Computed values

RPBE ΔSCF on r²SCAN+rVV10 geometries gives a C atom (in CH3; bonded to 3 H, and to 3 Cu of the surface) of reacted ZnMe2 (split into CH3Zn (on Cu) and CH3 (on Cu)) on bare Cu(111) (coverage 1.14 per nm²) (remark: not checked against measurements; other products may be lower) a core-level C 1s binding-energy shift (relative to C bonded to 3 H and Zn in gaseous ZnMe2, after adding the adsorbate-free surface's work function) of -1.23 eV.
transition-state theory on r²SCAN+rVV10 predicts that the reaction O-[C3H9Si]* + HfCp2Cl2 → O-Hf(C5H5)2Cl* + [C3H9Si]Cl (HfCp2Cl2 = dichlorobis(cyclopentadienyl)hafnium) at a full inhibitor layer of (dimethylamino)trimethylsilane (bound by SiMe3(NMe2) + H* → SiC3H9* + C2H7N; 2.8 per nm²) on OH-terminated amorphous SiO2 (4.1 OH nm⁻²) (lateral cell area 1.45 nm², under 10 Pa of gas) (remark: not checked against measurements; a higher saddle may lie on the way; one patch of a glass that a learned potential made; the slab has a lower form; with estimated vibrations) has a log10 of the net turnover frequency in s⁻¹ at 150 °C, neglecting competing reactions of -28.7, a log10 of the net turnover frequency in s⁻¹ at 250 °C, neglecting competing reactions of -23.9 and a log10 of the net turnover frequency in s⁻¹ at 350 °C, neglecting competing reactions of -20.5.